Calculated properties

Cl on O's site in a stack of monoclinic HfO2(010) between W(110) electrodes, 1.9 Å from the electrode's outer plane at interface 1, at a site bonded to 1 Hf + 2 W, 9.4×10¹³ per cm²
functional: DFT-HSE06
remark: one site in one model; includes another atom's leaving its site
electrons donated by the defect to the electrode (Bader): 0.30
net atomic charge of Cl from Bader analysis: -0.79 e

V_O in a TiN(001)/a-ZrO₂/TiN(001) stack, 7.9 Å from the electrode's outer plane at interface 1, in the amorphous ZrO2, at a site bonded to 4 Zr, 8.6×10¹³ per cm²
functional: LAK
remark: one site in one model; only metastable here
electrons donated by the defect to the electrode (Bader): 0.58

F on O's site in a stack of orthorhombic Hf0.5Zr0.5O2 between TiN(111) electrodes, 1.4 Å from the electrode's outer plane at interface 2, at a site bonded to 2 Hf + 3 Ti, 6.3×10¹³ per cm²
functional: DFT-HSE06
remark: one site in one model; the defect moves or rebonds away from this site; run without spin
electrons donated by the defect to the electrode (Bader): 0.30
net atomic charge of F from Bader analysis: -0.88 e

Al site occupied by Y in a stack of amorphous Al₂O₃ between two Mo(110) contacts with an extra 6.2 O per nm², 2.4 Å from the electrode's outer plane at interface 1, at a site bonded to 5 O, 8.9×10¹³ per cm²
functional: LAK
remark: one site in one model
electrons donated by the defect to the electrode (Bader): 0.06
net atomic charge of Y from Bader analysis: 2.15 e

O interstitial in an electrode/dielectric/electrode stack of amorphous HfO₂ between TiN(001), 1.9 Å from the electrode's outer plane at interface 2, 8.6×10¹³ per cm²
functional: DFT-r2SCAN
remark: one site in one model; the defect moves or rebonds away from this site
electrons donated by the defect to the electrode (Bader): -0.82
O–Hf bond length, the shortest bond of the O atom: 1.95 Å
net atomic charge of O from Bader analysis: -1.30 e

N_O substitutional defect in an Ru(0001)/amorphous Al₂O₃/Ru(0001) metal-insulator-metal stack, 1.4 Å from the electrode's outer plane at interface 1, at a site bonded to 2 Al + 1 Ru, 10.5×10¹³ per cm²
functional: DFT-HSE06
remark: one site in one model; the defect moves or rebonds away from this site; run without spin
electrons donated by the defect to the electrode (Bader): 0.25
net atomic charge of N from Bader analysis: -1.26 e